First-principles data

[r2SCAN+rVV10//rev-vdW-DF2] adsorbed Al(C2H5)3 on the Al-terminated γ-phase TiAl(110) slab with a preadsorbed I coverage of 6.6 nm⁻², slab area 1.37 × 10⁻¹⁴ cm² per cell (remark: the same calculation in rev-vdW-DF2 missed its lab check on clean surfaces; the surface itself rearranges; an adsorbed state may be short-lived; it may split as it lands; may include a further rebuilding of the surface; the slab's lower magnetic state isn't used; it binds differently on the clean surface): E_ads − E_ads(clean surface), positive if weaker = 0.57 eV
[r2SCAN+rVV10] GaN(10-10), with one NH2 on each top Ga and one H on each top N, after replacing 4.1 NH2 per nm² by Cl, 0.99 nm² cell (remark: from a provisional projection): avg. ICOHP (Ga–N back bonds, intact), before modification, surface Ga binding 1 added Cl = -5.46 eV, final-state average ICOHP of the unbroken back bonds to N of surface Ga atoms having 1 added Cl neighbors = -5.71 eV
[r2SCAN+rVV10] clean (001) face of TiSi2 in the C54 structure, F atom (bonded to Ti of the surface; one of 3 alike) of reacted SF4 (split into S (on Si and Ti), 3 × F (on Ti) and F (on Si and Ti)), θ = 0.64 nm⁻² (remark: the thin slab distorts; the surface is metastable, as it has a lower form; other products may be lower): F(adsorbate)-Ti(surface) bond distance = 1.79 Å, height above the topmost non-hydrogen atom of the adsorbate-free surface = 1.9 Å
[transition-state theory with Eckart tunneling on ωB97M-V//ωB97X-D3(BJ)] the gas-phase abstraction WO2Cl2 + SiCl3 → WO2Cl + SiCl4 (remark: not checked against measurements; strong spin-orbit coupling is left out): log₁₀ of the rate coefficient in cm³ molecule⁻¹ s⁻¹ at 100 °C in the high-pressure limit = -17.4, log₁₀ of the rate coefficient in cm³ molecule⁻¹ s⁻¹ at 200 °C in the high-pressure limit = -17.0, log₁₀ of the rate coefficient in cm³ molecule⁻¹ s⁻¹ at 300 °C in the high-pressure limit = -16.7, log₁₀ of the rate coefficient in cm³ molecule⁻¹ s⁻¹ at 400 °C in the high-pressure limit = -16.5
[r²SCAN] bixbyite indium oxide [Ia-3], Au-for-In substitution (Au_In), In site, CN = 6 (O), d_avg = 2.18 Å, M = 1 μB (q = +1), 0 μB (q = 0), metastable at q = 0 (remark: one charge is never the lowest (negative U); the host also self-traps holes; such barriers missed their lab check, and real ones can be far lower): hole capture barrier from Marcus theory (initial charge state 0) = 0.01 eV
[transition-state theory on HSE06-D3(BJ) on r2SCAN+rVV10 geometries] one O atom interacting with a free-standing 1H-MoS2 monolayer containing one V_S on its top face (remark: not checked against measurements; bonds of the sheet break open; the guest pulls one of the sheet's atoms from its place; assumes that the spin changes freely; rough, by a factor of ten or more; no tunnelling): log10 of the penetration rate constant in s⁻¹ from the landing site when arriving from above, 25 °C = -95.0, log10 of the penetration rate constant in s⁻¹ from the landing site when arriving from above, 400 °C = -34.8
[r2SCAN ΔSCF on HSE06 geometries] HfO2/SiO2 on Si0.5Ge0.5(001) strained to Si, O atom (bonded to 2 Si at 1.61 to 1.63 Å with an angle of 147°; 2.6 Å into the amorphous SiO2 from the Si0.5Ge0.5/SiO2 interface at the channel's lower face) in a stack (remark: atoms' shifts narrowly missed their lab check; one small model of the interface; the alloy is an ordered stand-in): O 1s core-level shift (CLS) from the average BE inside the amorphous SiO2 covering the channel's upper face = -0.08 eV
[r²SCAN] t-HfO2:Gd (P42/nmc) with 6.25% Gd on the cation sublattice and 1.56% charge-compensating V_O on the O sublattice, lattice-matched to the polar phase's (001) plane under -1% biaxial strain, own minimum-energy orientation, cation disorder from a single Hf30Gd2O63 SQS (remark: not checked against measurements; the tetragonal cell is distorted, and is tetragonal only on average): median of the three pseudocubic lattice parameters = 5.132 Å
[DD-PBE0 on HSE06 geometries] rutile GeO2 [P42/mnm], Fe on Ge's site, charge -1, spin 5/2, about D2h symmetry, nucleus: O with 3 Ge at 1.87 to 1.90 Å, 4.44 Å from the atom with the most spin, mean of 8 alike: ¹⁷O isotropic hyperfine coupling constant = -0.37 MHz, anisotropic ¹⁷O hyperfine coupling constant b (A∥ = a + 2b) = -0.23 MHz, e²qQ/h for ¹⁷O = 8.06 MHz, spin-up minus spin-down electron count in the atom's Voronoi cell = 0.003 electrons
[HSE06 ΔSCF on r2SCAN geometries] monoclinic zirconia [P21/c], La-for-Zr substitution paired with a Cl-for-O substitution (La_Zr–Cl_O), charge +2, on the O site with 3 Zr at 2.05 to 2.16 Å, atom: Cl with 2 O at 1.81 to 2.05 Å, 3 Zr at 2.51 to 3.23 Å and 1 La at 2.85 Å, part of the defect (remark: such values missed their lab check, which had only other elements): ΔEB(Cl 2p) relative to Cl_O (q = +1) = 2.28 eV
[rev-vdW-DF2] AlH(MeCp) adsorbed on Al-terminated D023-ZrAl3(110) (remark: this method missed its lab check): formation energy referenced to solid Al and gas-phase CH4 and H2 = 4.99 eV
[DD-PBE0 on r2SCAN geometries] interstitial Ni in amorphous HfAl2O5, +2 charge state, average over supercells (remark: not checked against measurements; a learned potential made the glass; a lower path may be missing): barrier to diffuse 10 Å from its lowest-energy site = 2.40 eV
[RPBE//rev-vdW-DF2] SiH3SiH2 on the Si-terminated (112) surface of tetragonal WSi2 bearing 4.8 CH3 species per nm², slab area 1.24 × 10⁻¹⁴ cm² per cell (remark: the same calculation in rev-vdW-DF2 missed its lab check on clean surfaces; the layer rearranges into a higher form than its reference, and a lower one may exist): formation energy referenced to gas-phase SiH4 and H2 = 1.58 eV, E_ads − E_ads(clean surface), positive if weaker = 1.99 eV
[r2SCAN molecular dynamics] bare InAs(110), recoil ejection of As from the surface, kick along the outward normal to the As atom, which has 3 As-In bonds to the surface and is outermost, 1.57 nm² cell at 0 K, one trajectory after a recoil of 6.863 eV: potential energy change at 13.93 fs = 0.78 eV, potential energy change at 25.8 fs = 1.98 eV, potential energy change at 42.39 fs = 3.34 eV, potential energy change at 62.58 fs = 4.11 eV, potential energy change at 86.14 fs = 4.58 eV, potential energy change at 112.88 fs = 4.83 eV
[r2SCAN+rVV10] OH-terminated α-cristobalite SiO2(101) with 4.9 single Si-OH groups per nm², band of the Si-O stretch of OH bonded to Mg and Si (3 modes per cell) at the reacting site after the step Mg-O-H* + HfCl4 → Mg-O-HfCl3* + HCl (earlier: MgCp2 binds at O-H and loses Cp as CpH, then H2O replaces the grafted group's Cp with OH, releasing CpH), computational cell 1.6 nm² in area (remark: such values missed their lab check in r2SCAN+rVV10; the product may have lower forms): mean harmonic wavenumber weighted by IR intensity = 893 cm⁻¹, harmonic freq. (deuterated, H → D) = 854 cm⁻¹
[HSE06 ΔSCF] SiO2 with an underlying Si3N4 layer, N atom (bonded to 3 Si at 1.68 to 1.86 Å; 2.9 Å from the defect's centre; 6.3 Å into the amorphous Si3N4 from the other interface) at an N vacancy (charge -3; 6.2 Å into the amorphous Si3N4 from the interface) in a stack (remark: atoms' shifts narrowly missed their lab check; one small model of the interface; not converged with the cell's size): N 1s chemical shift relative to the same atom in the absence of the defect = -2.57 eV